## gaseous TiCl3(OMe), name: trichloro(methoxo)titanium
ωB97M-V//ωB97X-D3(BJ) results
change in the cation's energy on relaxing from the neutral's geometry: -0.58 eV
change in the anion's energy on relaxing from the neutral's geometry: -0.73 eV

## gaseous VCl3(NHMe), name: trichloro(methylamido)vanadium
ωB97M-V//ωB97X-D3(BJ) results
remark: the ion is at best metastable
change in the cation's energy on relaxing from the neutral's geometry: -0.27 eV

## gaseous AlMe2(SMe), name: (methanethiolato)dimethylaluminium
ωB97M-V//ωB97X-D3(BJ) results
change in the cation's energy on relaxing from the neutral's geometry: -0.43 eV

## gaseous PO(OMe), name: methoxooxophosphorus
ωB97M-V//ωB97X-D3(BJ) results
change in the cation's energy on relaxing from the neutral's geometry: -0.28 eV

## gaseous SbOBr2, name: dibromooxoantimony
ωB97M-V//ωB97X-D3(BJ) results
remark: not a one-electron transition, so may not be a spectrum's first strong band
change in the cation's energy on relaxing from the neutral's geometry (the cation is rearranged): -1.51 eV

## gaseous SiCl4, name: silicon tetrachloride
ωB97M-V//ωB97X-D3(BJ) results
change in the cation's energy on relaxing from the neutral's geometry: -0.56 eV

## gaseous TaO2(OH), name: hydroxodioxotantalum
ωB97M-V//ωB97X-D3(BJ) results
change in the cation's energy on relaxing from the neutral's geometry: -0.42 eV
change in the anion's energy on relaxing from the neutral's geometry: -0.13 eV

## gaseous CBr2I, name: dibromoiodomethyl radical
ωB97M-V//ωB97X-D3(BJ) results
change in the cation's energy on relaxing from the neutral's geometry: -0.22 eV
change in the anion's energy on relaxing from the neutral's geometry: -1.11 eV

## gaseous Fe(CO)3(NCMe), name: (acetonitrile)tricarbonyliron
ωB97M-V//ωB97X-D3(BJ) results
remark: a ground state's spin is unsure
change in the cation's energy on relaxing from the neutral's geometry: -0.75 eV

## gaseous NbCl2, name: niobium dichloride
ωB97M-V//ωB97X-D3(BJ) results
change in the cation's energy on relaxing from the neutral's geometry: -0.21 eV

## gaseous FeCpH, name: (cyclopentadienyl)hydridoiron
ωB97M-V//ωB97X-D3(BJ) results
change in the cation's energy on relaxing from the neutral's geometry (the cation is rearranged): -0.84 eV
change in the anion's energy on relaxing from the neutral's geometry: -0.01 eV

## gaseous LaBr3, name: lanthanum tribromide
ωB97M-V//ωB97X-D3(BJ) results
change in the cation's energy on relaxing from the neutral's geometry: -1.14 eV
change in the anion's energy on relaxing from the neutral's geometry: -0.14 eV

## gaseous TeBr4, name: tellurium tetrabromide
ωB97M-V//ωB97X-D3(BJ) results
change in the cation's energy on relaxing from the neutral's geometry: -0.33 eV
change in the anion's energy on relaxing from the neutral's geometry: -1.43 eV

## gaseous Hf(OiPr)4, name: tetraisopropoxohafnium
ωB97M-V//ωB97X-D3(BJ) results
change in the cation's energy on relaxing from the neutral's geometry: -0.67 eV

## gaseous Sc(OMe)3, name: trimethoxoscandium
ωB97M-V//ωB97X-D3(BJ) results
change in the cation's energy on relaxing from the neutral's geometry: -0.51 eV

## gaseous Sc(MeCp), name: (methylcyclopentadienyl)scandium
ωB97M-V//ωB97X-D3(BJ) results
change in the cation's energy on relaxing from the neutral's geometry: -0.04 eV
change in the anion's energy on relaxing from the neutral's geometry: -0.06 eV

## gaseous MoO2(NEt2), name: (diethylamido)dioxomolybdenum
ωB97M-V//ωB97X-D3(BJ) results
change in the cation's energy on relaxing from the neutral's geometry: -0.32 eV
change in the anion's energy on relaxing from the neutral's geometry: -0.15 eV

## gaseous CoS, name: cobalt monosulfide
ωB97M-V//ωB97X-D3(BJ) results
change in the cation's energy on relaxing from the neutral's geometry: -0.02 eV

## gaseous TiF4(NHMe2), name: (dimethylamine)tetrafluorotitanium
ωB97M-V//ωB97X-D3(BJ) results
change in the cation's energy on relaxing from the neutral's geometry (the cation is in loosely held pieces): -2.18 eV
change in the anion's energy on relaxing from the neutral's geometry: -0.86 eV

## gaseous Co(MeCp)H, name: hydrido(methylcyclopentadienyl)cobalt
ωB97M-V//ωB97X-D3(BJ) results
remark: spin-contaminated
change in the cation's energy on relaxing from the neutral's geometry (the cation is rearranged): -1.06 eV

## gaseous ZnMe(iBu), name: isobutyl(methyl)zinc
ωB97M-V//ωB97X-D3(BJ) results
change in the cation's energy on relaxing from the neutral's geometry: -0.51 eV

## gaseous BHEt2, name: diethylborane
ωB97M-V//ωB97X-D3(BJ) results
change in the cation's energy on relaxing from the neutral's geometry: -0.81 eV

## gaseous InFI, name: fluoroiodoindium
ωB97M-V//ωB97X-D3(BJ) results
change in the cation's energy on relaxing from the neutral's geometry: -0.90 eV
change in the anion's energy on relaxing from the neutral's geometry: -0.58 eV

## gaseous CH2, name: methylene
ωB97M-V//ωB97X-D3(BJ) results
change in the cation's energy on relaxing from the neutral's geometry: -0.02 eV
change in the anion's energy on relaxing from the neutral's geometry: -0.44 eV

## gaseous CoH2F, name: fluorodihydridocobalt
ωB97M-V//ωB97X-D3(BJ) results
remark: a ground state's spin is unsure; a species has a lower, rearranged form; spin-contaminated
change in the cation's energy on relaxing from the neutral's geometry (the cation is rearranged): -3.04 eV

## gaseous TiCpCl, name: chloro(cyclopentadienyl)titanium
ωB97M-V//ωB97X-D3(BJ) results
change in the cation's energy on relaxing from the neutral's geometry: -0.11 eV

## gaseous AlBr2I, name: dibromoiodoaluminium
ωB97M-V//ωB97X-D3(BJ) results
change in the cation's energy on relaxing from the neutral's geometry: -0.37 eV
change in the anion's energy on relaxing from the neutral's geometry: -1.23 eV

## gaseous TeCl(SH), name: chloro(sulfanyl)tellurium
ωB97M-V//ωB97X-D3(BJ) results
change in the cation's energy on relaxing from the neutral's geometry: -0.20 eV
change in the anion's energy on relaxing from the neutral's geometry: -1.37 eV

## gaseous WFCl2, name: dichlorofluorotungsten
ωB97M-V//ωB97X-D3(BJ) results
remark: a ground state's spin is unsure
change in the cation's energy on relaxing from the neutral's geometry: -0.39 eV
change in the anion's energy on relaxing from the neutral's geometry: -0.14 eV

## gaseous HfCl4(thf), name: tetrachloro(tetrahydrofuran)hafnium
ωB97M-V//ωB97X-D3(BJ) results
change in the cation's energy on relaxing from the neutral's geometry: -1.16 eV
change in the anion's energy on relaxing from the neutral's geometry: -0.43 eV

## gaseous TiCl3(OSiH3), name: trichloro(siloxo)titanium
ωB97M-V//ωB97X-D3(BJ) results
remark: the ion is at best metastable
change in the cation's energy on relaxing from the neutral's geometry: -0.63 eV

## gaseous PdOCl, name: chlorooxopalladium
ωB97M-V//ωB97X-D3(BJ) results
remark: spin-contaminated
change in the cation's energy on relaxing from the neutral's geometry: -0.03 eV